{"compound": "tetragonal Mg₂WRh₃", "space_group": "P4/mmm", "system": "point defect Ru_Rh (next to 8 Mg and 4 Rh), 1/12 substitution", "method": "rev-vdW-DF2", "DOS within ~0.4 eV of EF [states/eV per atom]": 0.707}
{"compound": "MgW2O6", "space_group": "Pmn21", "system": "Li substituting for Mg, 1 in 4", "method": "r²SCAN+SOC", "DOS within ~0.4 eV of EF [states/eV per atom]": 0.288}
{"compound": "orthorhombic Pd₄CrCu₁₁", "space_group": "Amm2", "system": "short dopant–dopant distance", "method": "PBEsol", "DOS within ~0.4 eV of EF [states/eV per atom]": 0.449, "degree of spin polarisation around EF [%]": 25.63, "net spin magnetization integrated over the cell [μ_B]": 6.709, "largest atomic spin magnetic moment [μ_B]": 2.925, "pair interaction energy E_int (negative values indicate attraction) [eV]": 0.125}
{"compound": "orthorhombic AgCu₂I₂Br₂", "space_group": "Cmm2", "method": "MS-PBEl", "DOS within ~0.4 eV of EF [states/eV per atom]": 0.815}
{"compound": "hexagonal YScCSe", "space_group": "P6₃mc", "system": "neutral point defect V_Se, simulation box of 32 atoms", "method": "HSE12", "DOS within ~0.4 eV of EF [states/eV per atom]": 0.167}
{"compound": "SrCoRuGe2", "space_group": "I-4m2", "system": "Pt substituting for Co, 1 in 5", "method": "PBEsol", "DOS within ~0.4 eV of EF [states/eV per atom]": 0.489}
{"compound": "Ni9AgAu2C3", "space_group": "P-3m1", "method": "optPBE-vdW", "DOS within ~0.4 eV of EF [states/eV per atom]": 0.892, "degree of spin polarisation around EF [%]": -8.99, "largest atomic spin magnetic moment [μ_B]": 0.189, "mixing enthalpy with respect to Pm-3m Ni₃AuC and Pm-3m Ni₃AgC [meV per atom]": -0.615}
{"compound": "triclinic TiNb₂As", "space_group": "P1", "system": "neutral point defect V_Nb (14-fold site), simulation box of 32 atoms", "method": "r2SCAN", "DOS within ~0.4 eV of EF [states/eV per atom]": 0.799}